| Compound | Space group | System | Functional | Remark | Result |
|---|---|---|---|---|---|
| ZrS<sub>2</sub> | P-3m1 | 1T polytype, pulled in tension in the [0001] direction, other stresses relaxed | r²SCAN+rVV10 | - | minimum Zr–S distance at maximum stress among atoms that are neighbors in the unstrained crystal 2.57 angstrom; longest Zr-S distance at maximum stress among pairs that are neighbours in the undeformed lattice 2.57 angstrom |
| substitutional S solute at the (221)[1-10] Σ9 symmetric tilt grain boundary of fcc Cu | - | S boundary coverage Γ = 1/(0.39 nm²), extension normal to the boundary at 0 K with the in-plane lattice clamped, bicrystal with 80 sites, least width 5.1 Å and 12 Å between adjacent boundaries | r²SCAN | - | mean in-plane stress at the peak normal stress, tension positive 6.9 GPa; boundary-plane shear stress at maximum normal stress 0.3 GPa |
| gas-phase dissociative ionization e⁻ + B(SMe)3 → B(SMe)2 + SMe⁺ (rearranged) + 2 e⁻ | - | - | PBE0-D3(BJ)//ωB97X-D3(BJ) | not checked against measurements | minimum energy thermochemically required for the reaction at 0 K 12.13 eV |
| ordered Hf<sub>0.5</sub>Zr<sub>0.5</sub>O<sub>2</sub> | Pc | substitutional Mg on the Hf site paired with substitutional Si on the Hf site (Mg<sub>Hf</sub>–Si<sub>Hf</sub>), polar orthorhombic, layer-by-layer Hf/Zr ordering on (001), defect charge -1, total spin 1/2, defect point group ≈ C1 | HSE | this charge is never the stable one | total spin-up minus spin-down population of the Hf atoms -0.02 electrons; total spin-up minus spin-down population of the Mg atoms 0.00 electrons; total spin-up minus spin-down population of the O atoms 1.03 electrons; total spin-up minus spin-down population of the Si atoms 0.00 electrons; total spin-up minus spin-down population of the Zr atoms -0.01 electrons |